First-principles data

Q: What does WC give for Cs2KRbSe2 [P-4m2]?
A: The calculated band gap is 1.79 eV.

Task: estimate the HSE06 result for Cd2MgSSe2 [Cmc21, orthorhombic].
Answer: calculated band gap 2.41 eV